GGA-PBEsol gives Ba₂CN₂I₂ in C2/m, monoclinic a formation enthalpy of -1.36 eV/atom. GGA-PBEsol predicts that a neutral Ca vacancy in Sr2CaSbBr3 in P4/mmm (28-atom cell) (remark: doubtful: the moment doesn't fit the electron count, so bands are partly filled on this k-mesh) has a net magnetic moment of the simulation cell (spin only) of 1.176 μB and a highest spin magnetic moment among all atomic sites of 0.238 μB. GGA-PBEsol predicts that MgCdCuZn₃O₆ in P3, trigonal has a formation enthalpy of -1.36 eV/atom. optB88-vdW predicts that Fe₆GeGa in P-6m2, hexagonal (remark: doubtful: it includes the strain energy of another functional's geometry) has a formation enthalpy of -0.08 eV/atom. PET-MAD-S 1.6 (machine-learned potential) gives Pd₄BiP in Cm, monoclinic a volume of 17.2 Å^3/atom. HSEsol predicts that BaMn₂Bi₂ in I4/mmm, tetragonal (remark: not the ground state) has a calculated E_gap of 0.00 eV. HSE gives a neutral sulfur vacancy in ordered MoS₀.₅SeTe₀.₅ in P-6m2, hexagonal (supercell of 36 atoms) (remark: doubtful: the run may have ended in a false, metastable or unconverged electronic or spin state) a calculated occupied-unoccupied gap of 0.000 eV, a net magnetic moment of the simulation cell (spin only) of 0.500 μB and a highest spin magnetic moment among all atomic sites of 0.149 μB. GGA-PBEsol gives the (100) surface plane of PbFCl-type NdSF (9.7 Å thick) an electron affinity of 4.80 eV. r2SCAN+D3(BJ) gives BiSbSSeTe in C2/m a formation enthalpy of -0.33 eV/atom. PBEsol+DMFT predicts that the (001) surface plane of ScPdSi in Pnma, orthorhombic (3.7 Å thick) has a largest persistent d-electron local moment in the paramagnet of 0.022 μB, a maximum equal-time d-shell moment of 0.739 μB and a mass enhancement m*/m of 1.008. r²SCAN gives ordered In₀.₇₅Al₀.₁₂₅Ga₀.₁₂₅Sb in Amm2, orthorhombic (remark: doubtful: the gap is so narrow that the bands may be inverted) an electron effective mass m* of 0.02 m₀. r2SCAN+D3(BJ) predicts that TiPt₂SSe₅ in P3m1, trigonal has an average DOS within approximately ±0.4 eV of the Fermi level of 0.187 states/eV per atom. r²SCAN gives the (11-20) surface plane of TiTaZnC in R3m, rhombohedral (7.7 Å thick) a surface energy γ of 2.36 J m⁻². MS-B86bl gives In2SbTe in P4/mmm (remark: doubtful: it includes the strain energy of another functional's geometry) a formation enthalpy of -0.15 eV/atom. SCAN+rVV10 gives the (010) surface plane of BaAuBiSe₃ in P2₁/m, monoclinic (6.4 Å thick) (remark: doubtful: the cells may differ in a second way, such as a distortion that only some of them made, so their differences needn't come from the stated change) an electron affinity of 3.53 eV. optPBE-vdW gives the (100) surface plane of ordered Mg₀.₄Cd₀.₆Se₀.₄Te₀.₆ in I-4m2, tetragonal (4.5 Å thick) (remark: doubtful: it includes the strain energy of another functional's geometry) a surface energy γ of 0.35 J m⁻². r²SCAN predicts that a slab model of the (10-11) surface of Mn₃Sn₂ (t ≈ 9 Å, outermost Sn atoms replaced with Ga) has a calculated E_gap of 0.00 eV. r2SCAN+SOC predicts that the (11-20) surface plane of Ca₄La in R-3m, rhombohedral (5.7 Å thick) (remark: doubtful: it includes the strain energy of another functional's geometry) has a surface energy γ of 0.61 J m⁻². r²SCAN predicts that the (0001) surface plane of Pd₂TeSe₆ in P-31m, trigonal (14.5 Å thick) has an average DOS within approximately ±0.2 eV of the Fermi level of 0.326 states/eV per atom. LDA predicts that a slab model of the (0001) surface of Pt₃Au₂ (thickness ≈ 12 Å, indexed as {111} in the underlying cubic cell, Pd substituted for the outermost Pt) (remark: doubtful) has a work function Φ of 5.72 eV. r²SCAN predicts that neutral krypton in an interstitial position in Sr₂Ga₂Ge in C2/m, monoclinic (supercell of 30 atoms) has a maximum host-atom displacement Δr_max of 0.664 Å. r²SCAN predicts that Sr₂CaNbO₆ in P2₁/c, monoclinic has a lattice parameter a of 5.804 Å, a cell length b of 5.970 Å and a c of 10.09 Å. HSE12 gives a (11-20) film of HfN (about 8 Å thick) a calculated E_gap of 0.00 eV. r²SCAN predicts that Ti12Zn2AlGa in Fm-3 has a mass per unit volume of 5.142 g/cm3, a mean nearest-neighbor separation of 2.592 Å, a lattice parameter a of 10.12 Å, an average distance d_avg from Ga to the 12 nearest atoms of 2.826 Å and an average distance d_avg from Al to the 12 nearest atoms of 2.838 Å.